Calculated properties

| Formula | Symmetry | System | Functional | Result |
|---|---|---|---|---|
| HP2-silicon disulfide | - | Si interstitial (Si_i) | HSE06 | E(-/2-) - E_VBM 3.22 eV; E_CBM - E(-/2-) 0.64 eV |
| Ni(VO)2(PO4)2 | P21/c | (10-1) face, top layer V, then 2 O | r2SCAN+U | local magnetic moment of the topmost V atoms 0.66 μ_B; local magnetic moment of the topmost Ni atoms 1.66 μ_B |
| AgCuInGaTe4 | I-4 | (001) face, top layer half a plane of Te, then CuIn, from the bulk band edges | HSE06 | EA 3.66 eV |
| NdAu3Al7 | R-3c | (10-11) face, top layer Al, then Al, AuAl and Al | r²SCAN | WF 4.38 eV |
| FeCr2Te4 | C2/m | (20-1) surface, ending in Te over Cr | r²SCAN | out-of-plane displacement of outer tellurium atoms (positive away from the slab centre) 0.00 Å |
| ZrRu3C | Pm-3m | Ru and Zr on each other's sites, charge: 0 | r²SCAN | site-exchange energy for two neighboring atoms 4.94 eV |
| BaCuO2(O2) | P-1 | (001) face, top layer O, then BaO | r²SCAN | out-of-plane displacement of outer oxygen atoms (positive away from the slab centre) 0.14 Å |
| V4MoSb4 | I4/m | (100) face, top layer Sb, then V | r²SCAN | local magnetic moment of the topmost V atoms 1.65 μ_B; local magnetic moment of the topmost Mo atoms 0.63 μ_B |
| V2PdPt3 | Pmm2 | (110) face, top layer V2PdPt3, then V2PdPt3 | r²SCAN | surface energy per unit area 1.98 J/m2 |
| Bi3InO6 | R-3 | Sn on Bi's site | HSE06 | E(+/-) - E_VBM 2.20 eV; E_CBM - E(+/-) 1.18 eV |
| LaCrSe3 | Pnma | neutral Cr vacancy, Cr-rich | r²SCAN | E_f 2.91 eV |
| CaNi4O8 | R-3m | neutral Ca vacancy (VCa), under calcium-rich conditions | r2SCAN+U | E_f 9.10 eV |